Compound & Space group & System & Method & Remark & Result \\
\hline
TlLuPo$_{2}$(11-20) slab & R-3m & 8.8 Å thick film & HSE06 & - & calculated direct band gap 1.702 eV \\
ordered NbW$_{0.5}$Mo$_{0.5}$ & P4/mmm & - & HSE06 & - & near-Fermi-level density of states (DOS, window half-width ≈ 0.4 eV) 0.591 states/eV per atom \\
CuInTe2 & I-42d & Sr substituting for In, 1 in 8 & HSE06 & doubtful & energy of substitution -0.76 eV \\
Mo$_{5}$Sc(100) slab & Cmmm & 11.1 Å thick film & PBEsol & - & surface energy per unit area 2.64 J m-2 \\
InCuAu$_{3}$(100) slab & Pmmn & 8.3 Å thick film & HISS & - & work function 4.51 eV \\
TiCs$_{2}$F$_{4}$Cl$_{2}$ & C2/m & sulfur-on-chlorine substitution, 1 in every 8 substituted & HSE06 & - & calculated occupied-unoccupied gap 2.076 eV; total spin moment per cell 1 Bohr magnetons; maximum atom-resolved spin moment 0.541 Bohr magnetons \\
GaTi$_{3}$O(110) slab & Cmcm & 5.9 Å thick film & LDA & - & work function 3.56 eV \\
AsSeCl & - & neutral vacant chlorine site in a sheet, simulation box of 36 atoms & r2SCAN & doubtful & electron affinity 4.46 eV \\